Simulation summary

Calculations on a Mo-for-Ga substitution in cubic ordered Ga₀.₈₇₅Al₀.₁₂₅As in F4̄3m (atomically ordered alloy, substitution at the 4a Wyckoff site, 4 neighbouring As atoms, average site–As distance 2.46 Å) with hybrid DFT (HSE06) yield a highest stable charge q of 1 e and a lowest value of q among the stable charge states of -1 e.